r²SCAN+rVV10 predicts that GeTe2 in I-42d has a total magnetic moment per atom of 0.00 μB/atom.

DFT-r2SCAN gives SrLa3W3ReN12 in R3 a volume per atom of 13.0 A^3/atom.

DFT-HSE06 predicts that Sn<sub>2</sub>SeI<sub>2</sub> in R-3m, #166 has a calculated minimum vertical gap between the valence and conduction bands of 1.11 eV and a calculated band gap with SOC of 0.97 eV.

DFT-r2SCAN predicts that Ti5Ag4 in I4/mmm has an elastic shear modulus of 44 GPa and a Young's modulus E of 118 GPa.